Crystal, System, Theory, Remark, Result
Cl diffusion along the coincidence interface of Cu(111) with Al-terminated wurtzite AlN(0001), "matched at 13:9 surface cells, rotated by 13.9°, AlN strained by -2.2% and -2.2%", PBEsol, the same calculation in r2SCAN missed its lab check; an idealized interface, energy of the substitutional Cl above the most stable state of Cl there 0.00 eV; energy of the pair of substitutional Cl and a vacancy on Cu sites above the most stable state of Cl there 0.61 eV; energy of the Cl interstitial or interstitialcy above the most stable state of Cl there 1.66 eV
Cl diffusion along the (10-12)[1-210] symmetric tilt grain boundary in hcp Ru, -, RPBE, the same calculation in r2SCAN missed its lab check, energy of the substitutional Cl above the most stable state of Cl there 0.00 eV; energy of the pair of substitutional Cl and a vacancy on Ru sites above the most stable state of Cl there 0.56 eV; energy of the Cl interstitial or interstitialcy above the most stable state of Cl there 1.00 eV